DFT results

CaMn2Bi2 (space group P21/m) by r2SCAN meta-GGA → formation energy per atom -0.39 eV per atom
Li3Bi (space group P63/mmc) by the learned potential PET-MAD → energy of the lowest competing structure found in a search relative to this crystal -2 meV/atom
PaMnSi2 (space group P21/m) by r2SCAN meta-GGA → magnetic moment per atom 0.00 μB per atom
La2Be2O4Te (space group C222) by DFT (PBE) → density ρ 5.79 g cm⁻³, energy above the convex hull of competing phases 253 meV/atom, cohesive energy of the solid 6.06 eV per atom